{"compound": "Sr4Os6O19", "space_group": "No. 197", "method": "r2SCAN", "maximum local magnetic moment [μ_B]": 0.64, "net magnetization [T]": 0.00, "FM stabilisation energy against the most favourable competing order [meV per magnetic atom]": -57}
{"compound": "MnFeCo2", "space_group": "No. 225", "method": "r2SCAN", "maximum local magnetic moment [μ_B]": 3.14, "net magnetization [T]": 2.31, "Fermi-level spin polarization magnitude [%]": 28, "FM stabilisation energy against the most favourable competing order [meV per magnetic atom]": 258}